[RPBE//rev-vdW-DF2] decomposition of surface-bound NHNH to surface-bound NHN and hydrogen adatom on Ru(10-11) (remark: not checked against measurements): ΔrE for separately adsorbed species = -0.09 eV
[RPBE//rev-vdW-DF2] decomposition of surface-bound PH2 to surface-bound PH and hydrogen adatom on Ir(111) (remark: not checked against measurements): ΔrE for separately adsorbed species = -0.54 eV
[RPBE//rev-vdW-DF2] dissociation of Mo(NH2)(HF)F3* into Mo(NH2)F3* and HF* on Mo/N-terminated β-Mo2N(001) (remark: this method puts whole depositions too far uphill): ΔrE for separately adsorbed species = 0.01 eV
[r2SCAN+rVV10//rev-vdW-DF2] reaction Si2* → 2 Si* on Al-terminated γ-TiAl(110) (remark: not checked against measurements; the slab's lower magnetic state isn't used): ΔrE for separately adsorbed species = 0.54 eV
[rev-vdW-DF2] the reaction Ni(Cp)* → Ni* + (Cp)* on Al/Ni-terminated NiAl(110) precovered with 2.4 Ni(Cp) per nm², 1.64 nm² cell (remark: this method puts whole depositions too far uphill): ΔrE for separately adsorbed species = 0.74 eV
[RPBE//rev-vdW-DF2] the reaction CH* → C* + H* on Ni/Si-terminated NiSi(010) (axes b < a < c) (remark: not checked against measurements): ΔrE for separately adsorbed species = 0.55 eV
[r2SCAN+rVV10] amorphous HfO2 with 6.7 OH/nm², reaction O-H* + SiMe3Cl → O-SiMe3* + HCl (SiMe3Cl = chlorotrimethylsilane), surface cell area 1.19 nm² (remark: not checked against measurements; one patch of a glass that a learned potential made): overall reaction energy, separated reactants to separated products = -0.19 eV
[optB88-vdW//r2SCAN+rVV10] amorphous Al2O3 with 7.2 OH/nm², reaction C4H12NOSi* + H2 → C4H13NOSi + H* at a full inhibitor layer of bis(dimethylamino)dimethylsilane (bound by SiMe2(NMe2)2 + H* → SiC4H12N* + C2H7N; 1.8 per nm²), surface cell area 1.11 nm² (remark: r2SCAN+rVV10 missed its lab check on layers' densities and losses; one patch of a glass that a learned potential made; the slab has a lower form): reaction energy before product desorption, relative to the separated reactants = 1.84 eV, overall reaction energy, separated reactants to separated products = 2.53 eV, E_des of the gaseous product = 0.69 eV
[r2SCAN+rVV10//rev-vdW-DF2] c-[C(CH2CH3)(O)CHCHCHCH]* → CH3CH2C(O)CHCHCHCH* on Mo(110) (remark: not checked against measurements): ΔrE for separately adsorbed species = -0.57 eV
[optB88-vdW//rev-vdW-DF2] decomposition of surface-bound BOH to surface-bound OH and boron adatom on W(110) (remark: not checked against measurements): ΔrE for separately adsorbed species = 0.12 eV
[RPBE//rev-vdW-DF2] decomposition of surface-bound CH3CHCH to surface-bound CH3CCH and hydrogen adatom on Co(0001) (remark: not checked against measurements): ΔrE for separately adsorbed species = -0.59 eV
[optB88-vdW//rev-vdW-DF2] CH3C(CH2)NC(CH3)NC(CH2)CH2* + O* → CH3C(CH)NC(CH3)NC(CH2)CH2* + OH* on Cu(111) (remark: not checked against measurements): ΔrE for separately adsorbed species = -0.10 eV
[RPBE//rev-vdW-DF2] elementary step Al(CH3)Cl2* + * → Al(CH3)Cl* + Cl* on Al3Ta(110) with Al termination (remark: this method puts whole depositions too far uphill): ΔrE for separately adsorbed species = 0.38 eV
[rev-vdW-DF2] reaction Ta(N(CH3)2)2(NH2)* → Ta(N(CH3)2)2* + NH2* on N-terminated ε-TaN(10-11) (remark: this method puts whole depositions too far uphill): ΔrE for separately adsorbed species = -0.53 eV
[rev-vdW-DF2] H2* + Cl* → HCl* + H* on the aluminum-terminated (110) surface of Al3Ti (remark: not checked against measurements): ΔrE for separately adsorbed species = 1.07 eV
[rev-vdW-DF2 on r2SCAN+rVV10 geometries] phosphorus-doped oxide (PSG) with 1 P per 8 Si (Si32P4O74 cell), reaction P=O + NH3 → P(NH2)-OH of one molecule with one P=O bond, at one 1.45 Å bond chosen for a low-energy saddle point, where the P under attack has 4 O neighbours and the O of the double bond has 1 P (remark: the same calculation in r2SCAN+rVV10 missed its lab check on reaction energies; the glass is a bond-switching model): overall reaction energy from the free gas molecule and guest-free glass to the product (negative if downhill) = 0.42 eV
[r2SCAN+rVV10//rev-vdW-DF2] reaction TiF* + H* → Ti* + HF* on Si/Ti-terminated C54-TiSi2(131) (axes a < b < c) (remark: this method puts whole depositions too far uphill): ΔrE for separately adsorbed species = 2.07 eV
[r2SCAN+rVV10] amorphous SiO2 with 4.1 OH/nm², reaction O-H* + Hf(NMe2)4 → O-Hf(NMe2)3* + HNMe2 (Hf(NMe2)4 = tetrakis(dimethylamido)hafnium) at a full inhibitor layer of CF3COOH (bound by CF3COOH + OH* → C2O2F3* + H2O; 3.4 per nm²), surface cell area 1.45 nm² (remark: not checked against measurements; one patch of a glass that a learned potential made; the slab has a lower form): reaction energy before product desorption, relative to the separated reactants = -0.94 eV, overall reaction energy, separated reactants to separated products = -0.60 eV
[r2SCAN+rVV10//rev-vdW-DF2] cyclo[CH(SiCl)CHCHCHCH]* → Cp(ads) + SiCl* on the Si-terminated (10-12) surface of NbSi2 (remark: not checked against measurements): ΔrE for separately adsorbed species = -0.44 eV
[HSE06-D3(BJ)//r2SCAN+rVV10] Si0.5Ge0.5(100)(2×1) with one Cl per dimer atom, etch step (*Si)SiCl3 + *Ge-Cl → *Si-*Ge + SiCl4(g), where the two that stay were already bonded before the step (SiCl4 leaving, with a neighbour's Cl; once the site has reacted with 2 HCl), 1.22 nm² supercell (remark: r2SCAN+rVV10 missed its lab check on desorption; includes the strain of a crowded layer; one random arrangement of the alloy): reaction energy to the separated products = 0.82 eV, desorption energy of the volatile product = 0.43 eV
[optB88-vdW//rev-vdW-DF2] elementary step SiH2F2* + * → SiHF2* + H* on NiSi2(111) with Si termination (remark: not checked against measurements): ΔrE for separately adsorbed species = -0.62 eV
[rev-vdW-DF2] decomposition of surface-bound CNC(CH3)(O)NC to surface-bound CNC(CH3)NC and oxygen adatom on Rh(111) (remark: not checked against measurements): ΔrE for separately adsorbed species = -1.44 eV
[rev-vdW-DF2] decomposition of surface-bound Mo(CO)2 to surface-bound Mo(CO) and CO on silicon-terminated tetragonal MoSi2(112) (remark: this method puts whole depositions too far uphill): ΔrE for separately adsorbed species = 1.20 eV
[r2SCAN on r2SCAN+rVV10 geometries] Si3N4 glass, reaction Si-N + H2 → Si-H + H-N of one molecule with one Si-N bond, at one 1.66 Å bond selected for low transition-state and product energies, attacked Si coordinated by 4 N, leaving N by 2 Si, Si–N–Si angle 113° (remark: the same calculation in r2SCAN+rVV10 missed its lab check on reaction energies; a learned potential made the glass; the attacked bond doesn't fully break): overall reaction energy from the free gas molecule and guest-free glass to the product (negative if downhill) = -0.26 eV
[RPBE//r2SCAN+rVV10] bare TiN(100) slab, reaction AlMe2(OiPr) → AlMe(OiPr)* + Me* (AlMe2(OiPr) = isopropoxodimethylaluminium), surface cell area 1.16 nm² (remark: not checked against measurements): reaction energy before product desorption, relative to the separated reactants = 0.54 eV
[r2SCAN+rVV10//rev-vdW-DF2] elementary step MoO2Br* + * → MoO2* + Br* on Mo3Si(110) with Si termination (remark: this method puts whole depositions too far uphill): ΔrE for separately adsorbed species = -0.05 eV